First-principles data

## amorphous 1:4:1 indium-gallium-zinc oxide, Ga atom (bonded to 4 O; to 5 O without the defect; 2.95 Å from the defect) at an O vacancy (charge 0; the missing O was bonded to 2 Ga; nearest metals Ga at 1.7 Å, Ga at 1.7 Å, Zn at 2.7 Å, Ga at 2.9 Å and Zn at 3.1 Å)
LAK on r²SCAN geometries results
remark: such values missed their lab check; a learned potential made the glass
quadrupole interaction constant C_Q of the ⁷¹Ga nucleus: -29.7 MHz

## amorphous 2:1:3 indium-gallium-zinc oxide, Ga atom (bonded to 4 O; 3.21 Å from the defect) at an O vacancy (charge 0; the missing O was bonded to 3 In; nearest metals In at 1.9 Å, In at 2.0 Å, In at 2.6 Å, Ga at 2.7 Å and Ga at 3.2 Å)
LAK on r²SCAN geometries results
remark: such values missed their lab check; a learned potential made the glass
quadrupole interaction constant C_Q of the ⁷¹Ga nucleus: -22.0 MHz

## amorphous InGaO_x (In/Ga = 1/2), Ga atom (neighbours O at 1.84, 1.99, 2.12 and 2.15 Å; H at 1.58 Å; nearest metal Ga at 2.94 Å; 1.58 Å from the defect) at an O vacancy holding one H (charge +1; as H on metal; the missing O was bonded to 3 Ga; nearest metals Ga at 1.9 Å, Ga at 2.3 Å, Ga at 2.7 Å, Ga at 2.9 Å and Ga at 2.9 Å)
LAK on r²SCAN geometries results
remark: such values missed their lab check; a learned potential made the glass
quadrupole interaction constant C_Q of the ⁷¹Ga nucleus: -39.3 MHz
EFG asymmetry parameter η: 0.18

## amorphous InGaO_x (In/Ga = 1/5), Ga atom (bonded to 4 O; 3.29 Å from the defect) at an O vacancy holding one H (charge +1; as H on metal; the missing O was bonded to 1 In and 2 Ga; nearest metals Ga at 1.6 Å, Ga at 2.0 Å, In at 2.5 Å, Ga at 3.3 Å and Ga at 3.6 Å)
HSE06 on r²SCAN geometries results
remark: such values missed their lab check; a learned potential made the glass
quadrupole interaction constant C_Q of the ⁷¹Ga nucleus: -20.3 MHz

## amorphous GaZnO_x (Ga/Zn = 5/1), Ga atom (bonded to 4 O; 3.91 Å from the defect) at an O vacancy holding one H (charge -1; as H on metal; the missing O was bonded to 3 Ga and 1 Zn; nearest metals Ga at 1.6 Å, Ga at 1.7 Å, Ga at 2.3 Å, Zn at 2.6 Å and Ga at 3.4 Å)
HSE06 on r²SCAN geometries results
remark: such values missed their lab check; a learned potential made the glass; metals trap two of the electrons
quadrupole interaction constant C_Q of the ⁷¹Ga nucleus: -20.3 MHz

## amorphous GaZnO_x (Ga/Zn = 1/1), Ga atom (bonded to 4 O; 3.56 Å from the defect) at an O vacancy holding two H (charge +2; as one H on metal and a hydroxyl; the missing O was bonded to 2 Ga and 1 Zn; nearest metals Ga at 1.9 Å, Ga at 1.9 Å, Ga at 3.5 Å, Zn at 3.8 Å and Ga at 3.8 Å)
r2SCAN results
remark: such values missed their lab check; a learned potential made the glass; includes a lasting rearrangement of the glass
quadrupole interaction constant C_Q of the ⁷¹Ga nucleus: -13.7 MHz
EFG asymmetry parameter η: 0.82

## amorphous Ga2O3, Ga atom (with a share of the trapped electrons; neighbours O at 1.94, 1.97, 2.01 and 2.04 Å; nearest metal Ga at 2.52 Å; 1.43 Å from the defect) at an O vacancy (charge 0; the missing O was bonded to 3 Ga; nearest metals Ga at 1.4 Å, Ga at 1.7 Å, Ga at 2.3 Å, Ga at 3.3 Å and Ga at 3.4 Å)
r2SCAN results
remark: such values missed their lab check; a learned potential made the glass; includes a lasting rearrangement of the glass
quadrupole interaction constant C_Q of the ⁷¹Ga nucleus: -16.9 MHz
EFG asymmetry parameter η: 0.88

## amorphous Ga-Zn oxide (Ga:Zn = 2:1), Ga atom (neighbours O at 1.83, 1.85, 1.96 and 1.99 Å; nearest metal Zn at 2.68 Å; 2.74 Å from the defect) at an O vacancy (charge +2; the missing O was bonded to 3 Ga; nearest metals Ga at 2.7 Å, Ga at 2.7 Å, Ga at 3.3 Å, Zn at 3.3 Å and Ga at 3.3 Å)
HSE06 on r²SCAN geometries results
remark: such values missed their lab check; a learned potential made the glass
quadrupole interaction constant C_Q of the ⁷¹Ga nucleus: 22.6 MHz
EFG asymmetry parameter η: 0.79

## amorphous Ga-Zn oxide (Ga:Zn = 1:5), Ga atom (bonded to 5 O; 3.37 Å from the defect) at interstitial H (charge -1; as H on metal; nearest metals Zn at 1.6 Å, Ga at 1.7 Å, Ga at 3.1 Å, Zn at 3.2 Å and Zn at 3.4 Å)
LAK on r²SCAN geometries results
remark: such values missed their lab check; a learned potential made the glass; usually not the lowest form at this charge
quadrupole interaction constant C_Q of the ⁷¹Ga nucleus: -14.2 MHz

## amorphous In-Ga-Zn oxide (In:Ga:Zn = 2:3:1), Ga atom (bonded to 5 O; 2.50 Å from the defect) at an O vacancy with one H 6.0 Å away (charge -1; as H on metal; the missing O was bonded to 1 In and 2 Ga; the metals nearest to the vacant site are In at 2.0 Å, Zn at 2.3 Å, Ga at 2.5 Å, Ga at 3.0 Å and In at 3.1 Å)
r2SCAN results
remark: such values missed their lab check; a learned potential made the glass; it may ionize in a larger cell; metals trap two of the electrons, and in HSE06 such forms are almost never as stable as charge +1
quadrupole interaction constant C_Q of the ⁷¹Ga nucleus: 14.4 MHz
EFG asymmetry parameter η: 0.39

## amorphous InGaO_x (In/Ga = 2/1), Ga atom (bonded to 5 O; to 4 O without the defect; 3.45 Å from the defect) at interstitial H (charge -1; as H on metal; nearest metals Ga at 1.6 Å, In at 2.1 Å, In at 2.6 Å, In at 3.2 Å and In at 3.5 Å)
r2SCAN results
remark: such values missed their lab check; a learned potential made the glass; usually not the lowest form at this charge
quadrupole interaction constant C_Q of the ⁷¹Ga nucleus: -8.7 MHz
EFG asymmetry parameter η: 0.86

## InGaZnO4 with an amorphous structure, Ga atom (bonded to 4 O; 3.19 Å from the defect) at an O vacancy (charge +2; the missing O was bonded to 1 In, 1 Ga and 2 Zn; nearest metals Zn at 1.9 Å, Ga at 2.0 Å, Zn at 2.4 Å, In at 2.5 Å and Ga at 3.2 Å)
r2SCAN results
remark: such values missed their lab check; a learned potential made the glass
quadrupole interaction constant C_Q of the ⁷¹Ga nucleus: 10.4 MHz
EFG asymmetry parameter η: 0.84

## amorphous 1:2:1 indium-gallium-zinc oxide, Ga atom (bonded to 4 O at 1.81 to 1.94 Å), quenched, defect-free, sample ID 5
r2SCAN results
remark: such values missed their lab check; a learned potential made the glass
quadrupole interaction constant C_Q of the ⁷¹Ga nucleus: 24.6 MHz
EFG asymmetry parameter η: 0.50

## amorphous 3:2:1 indium-gallium-zinc oxide, Ga atom (bonded to 4 O at 1.84 to 1.87 Å), quenched, defect-free, sample ID 8
r2SCAN results
remark: such values missed their lab check; a learned potential made the glass
quadrupole interaction constant C_Q of the ⁷¹Ga nucleus: 8.9 MHz
EFG asymmetry parameter η: 0.59

## amorphous 1:3:6 indium-gallium-zinc oxide, Ga atom (bonded to 4 O at 1.85 to 1.87 Å), quenched, defect-free, sample ID 8
r2SCAN results
remark: such values missed their lab check; a learned potential made the glass; the sign means little, as η is near 1
quadrupole interaction constant C_Q of the ⁷¹Ga nucleus: 9.1 MHz
EFG asymmetry parameter η: 0.97

## amorphous 1:1:4 indium-gallium-zinc oxide, Ga atom (bonded to 4 O; 3.32 Å from the defect) at an O vacancy (charge 0; the missing O was bonded to 1 In, 1 Ga and 2 Zn; nearest metals Ga at 1.6 Å, Zn at 1.7 Å, In at 2.1 Å, Zn at 2.6 Å and Ga at 3.3 Å)
LAK on r²SCAN geometries results
remark: such values missed their lab check; a learned potential made the glass
quadrupole interaction constant C_Q of the ⁷¹Ga nucleus: -12.0 MHz

## amorphous 2:1:1 indium-gallium-zinc oxide, Ga atom (bonded to 4 O; 2.10 Å from the defect) at an O vacancy (charge +2; the missing O was bonded to 1 In, 2 Ga and 1 Zn; nearest metals Ga at 2.1 Å, Ga at 2.3 Å, In at 2.7 Å, Ga at 3.0 Å and Zn at 3.0 Å)
HSE06 on r²SCAN geometries results
remark: such values missed their lab check; a learned potential made the glass; includes a lasting rearrangement of the glass
quadrupole interaction constant C_Q of the ⁷¹Ga nucleus: 16.6 MHz

## amorphous 1:3:2 indium-gallium-zinc oxide, Ga atom (neighbours O at 1.85, 1.87 and 1.87 Å; H at 1.61 Å; nearest metal Zn at 2.87 Å; 1.61 Å from the defect) at an O vacancy holding one H (charge +1; as H on metal; the missing O was bonded to 2 Ga and 2 Zn; nearest metals Zn at 1.7 Å, Ga at 1.9 Å, Ga at 2.3 Å, Zn at 2.4 Å and Ga at 3.4 Å)
r2SCAN results
remark: such values missed their lab check; a learned potential made the glass
quadrupole interaction constant C_Q of the ⁷¹Ga nucleus: 13.9 MHz
EFG asymmetry parameter η: 0.39